Calculated properties

beta-Ga2O3 (space group C2/m), Ca on Ga's site next to a vacancy of O, on the O site with 3 Ga neighbours at a mean 1.91 Å and the Ga site with 6 O neighbours at a mean 2.00 Å, net spin 1 μB at charge 0 and 0 μB at charge -1, in a metastable form at charge -1 by DD-r²SCAN (remark: one charge is never the lowest (negative U); the host also self-traps holes; such values missed their lab check) -> emission linewidth at 0 K for hole capture by the -1 charge state 0.54 eV
wurtzite AlN, Al-site Mo ($\mathrm{Mo_{Al}}$), net spin 3 μB at charge 0 and 4 μB at charge -1, in a metastable form at charge 0 by DD-r²SCAN (remark: such values missed their lab check) -> free-to-bound emission linewidth at 0 K (electron capture in charge state 0) 0.49 eV